Crystal & Space group & Method & Result \\
\hline
FeSn2F6 & P-1 & r2SCAN+U+rVV10 & abs(m_spin) on Fe (SOC) 3.46 Bohr magnetons \\
ζ-CoZn13 & - & r2SCAN meta-GGA & Co-site Vzz -1.23 ×10²¹ V/m²; asymmetry parameter of the electric field gradient at Co 0.14; size of the Co NMR quadrupolar coupling CQ 12.4 MHz; highest ν_NQR(Co) 2.66 MHz \\
TiTaB2 & Amm2 & r2SCAN meta-GGA & imaginary dielectric function ε2 (interband only) at 3 eV 15; imaginary dielectric function ε2 (interband only) at 5 eV 11 \\
Y4Ru3Rh & P4/mmm & r2SCAN meta-GGA & shear modulus μ 50.6 GPa; elastic modulus 133 GPa; ν 0.31; mass per unit volume 8.08 g/cc; modulus of hydrostatic compression 119 GPa; universal anisotropic index 0.38 \\
hexagonal CaNiAs & P63/mmc, #194 & r2SCAN meta-GGA & imaginary dielectric function ε2 (interband only) at 3 eV 5.4; imaginary dielectric function ε2 (interband only) at 5 eV 6.1 \\
monoclinic C4H12Cl2PdS2 & P21/c, #14 & r2SCAN+rVV10 shifted to the HSE06 gap & refractive index nb at 589 nm 1.83; 589 nm refractive index along an indicatrix axis inclined at 23° to a 1.86; n(589 nm) at 53° from c 1.98 \\
monoclinic Co3Te2Se2 & C2/m, #12 & r2SCAN meta-GGA & largest on-site spin moment (sphere-integrated) 1.73 Bohr magnetons \\
tetragonal BiAl2Se4 & P4/nnc, #126 & r2SCAN+rVV10 & me* 1.80 m_e \\